DFT results

Q: What does r2SCAN meta-GGA give for rhombohedral Pr4Si3S12 [R3c]?
A: The me* (DOS) is 2.9 m0, the conduction band effective density of states Nc at 300 K is 1.3e+20 cm⁻³, the gap to the next-higher conduction band is 0.34 eV, the valence-band hole effective mass is 2.7 m0, the hole density-of-states effective mass is 3.0 m0 and the effective DOS Nv (T = 300 K) is 1.3e+20 cm⁻³.

Q: What does r²SCAN+rVV10 give for monoclinic Cs3RbAg2Sb2 [Pm]?
A: The me* (DOS) is 0.55 m0, the conduction band effective density of states Nc at 300 K is 1e+19 cm⁻³, the gap to the next-higher conduction band is 0.31 eV, the valence-band hole effective mass is 2.7 m0, the hole density-of-states effective mass is 2.9 m0 and the effective DOS Nv (T = 300 K) is 1.2e+20 cm⁻³.

Q: What does r2SCAN meta-GGA give for Sc2SnS [R-3m]?
A: The density of electronic states at εF is 0.60 per eV per atom.

Task: estimate the r²SCAN+U result for trigonal Ba3MnHf2O9 [P-3m1].
Answer: Mn spin moment magnitude (with SOC) 2.67 μB